According to r²SCAN, wolframite-type ScTaO4 (space group P2/c) has an electronic permittivity of 4.66, a lowest optical vibration at Γ of 116 cm⁻¹, a highest vibration at Γ, with the longitudinal shift of 835 cm⁻¹, a mean frequency of the polar vibrations of 273 cm⁻¹ and an ions' part of the static permittivity of 17.6. According to r²SCAN, CrThGeO₇ (space group R3m) has an electronic permittivity of 2.80, a lowest optical vibration of 22 cm⁻¹, a highest vibration at Γ, with the longitudinal shift of 1040 cm⁻¹ and a width of negative permittivity between 770 and 1250 cm⁻¹ of 34 cm⁻¹. According to HSE06, Sc(CN2)F (space group C2/c) has an electronic permittivity of 3.31, a lowest optical vibration at Γ of 90 cm⁻¹ and a highest vibration at Γ, with the longitudinal shift of 2282 cm⁻¹. According to r²SCAN, GeNF (space group P2₁3) has an electronic permittivity of 3.95, a lowest optical vibration of 134 cm⁻¹, a highest vibration at Γ, with the longitudinal shift of 877 cm⁻¹ and a width of negative permittivity between 770 and 1250 cm⁻¹ of 89 cm⁻¹. According to r²SCAN, SrGa₂ThO₆ (space group R3) has an electronic permittivity of 4.42, a lowest optical vibration at Γ of -72 cm⁻¹ and a highest vibration at Γ, with the longitudinal shift of 728 cm⁻¹. According to HSE06, Li₃ClF₆ (space group C2/m) has an electronic permittivity of 2.28, a lowest optical vibration at Γ of -103 cm⁻¹ and a highest vibration at Γ, with the longitudinal shift of 761 cm⁻¹. According to r²SCAN, KLaO₂ (space group R3̄m) has an electronic permittivity of 3.47, a lowest optical vibration of 90 cm⁻¹ and a top vibration frequency of 490 cm⁻¹. According to r²SCAN, NaBi5S8 (space group C2/m) has an electronic permittivity of 11.02. According to r²SCAN, ThSi4O10 (space group P4/ncc) has an electronic permittivity of 2.49, a lowest optical vibration at Γ of -6 cm⁻¹ and a highest vibration at Γ, with the longitudinal shift of 1299 cm⁻¹. According to r²SCAN, CsInO₂ (space group I4̄2d) has an electronic permittivity of 3.53, a lowest optical vibration at Γ of 65 cm⁻¹ and a highest vibration at Γ, with the longitudinal shift of 686 cm⁻¹. According to r²SCAN, Ca₄MgSi₂N₆ (space group C2/m) has an electronic permittivity of 4.69, a lowest optical vibration at Γ of 91 cm⁻¹, a highest vibration at Γ, with the longitudinal shift of 958 cm⁻¹ and a mean frequency of the polar vibrations of 120 cm⁻¹. At the r²SCAN level, K3AlF6 (space group Fm-3m) shows an electronic permittivity of 1.91, a lowest optical vibration at Γ of -83 cm⁻¹ and a highest vibration at Γ, with the longitudinal shift of 668 cm⁻¹. According to HSE06, KBi(CO₃)₂ (space group C2/c) has an electronic permittivity of 2.88, a lowest optical vibration at Γ of 53 cm⁻¹ and a highest vibration at Γ, with the longitudinal shift of 1632 cm⁻¹. At the r²SCAN level, Pb₂CuIn₃S₇ (space group Cm) shows an electronic permittivity of 9.73, a lowest optical vibration of 27 cm⁻¹, a highest vibration at Γ, with the longitudinal shift of 324 cm⁻¹, a largest principal refractive index of 3.20 and a mean Born charge of In of 3.93 e. According to r²SCAN, Na₂LiAlF₆ (space group Pna2₁) has an electronic permittivity of 1.84. According to r²SCAN, Na₂AlBS₄ (space group I4̄) has an electronic permittivity of 4.28. At the r²SCAN level, marcasite-type RuTe2 (space group Pnnm) shows an electronic permittivity of 17.71, a lowest optical vibration of 106 cm⁻¹, a highest vibration at Γ, with the longitudinal shift of 267 cm⁻¹, a largest principal refractive index of 4.41 and a mean Born charge of Ru of -5.16 e. At the r²SCAN level, alpha-zinc metaphosphate shows an electronic permittivity of 2.77, a lowest optical vibration at Γ of 98 cm⁻¹ and a highest vibration at Γ, with the longitudinal shift of 1339 cm⁻¹. According to r²SCAN, KPb₃SbTe₅ (space group R3m) has an electronic permittivity of 16.64. According to r²SCAN, KIn(OH)₄ (space group C2) has an electronic permittivity of 2.76, a lowest optical vibration at Γ of 59 cm⁻¹ and a highest vibration at Γ, with the longitudinal shift of 3718 cm⁻¹. According to r²SCAN, cesium metatantalate (space group Pm3̄m) has an electronic permittivity of 5.70, a lowest optical vibration at Γ of -277 cm⁻¹ and a highest vibration at Γ, with the longitudinal shift of 613 cm⁻¹. At the r²SCAN level, S₂I₂ (space group C2) shows an electronic permittivity of 5.49, a lowest optical vibration at Γ of 43 cm⁻¹, a highest vibration at Γ, with the longitudinal shift of 508 cm⁻¹ and a mean frequency of the polar vibrations of 56 cm⁻¹. According to r²SCAN, YB₇O₁₂ (space group P3̄) has an electronic permittivity of 2.57, a lowest optical vibration at Γ of 23 cm⁻¹ and a highest vibration at Γ, with the longitudinal shift of 1588 cm⁻¹. According to r²SCAN, CsLuCdTe₃ (space group Cmcm) has an electronic permittivity of 6.09.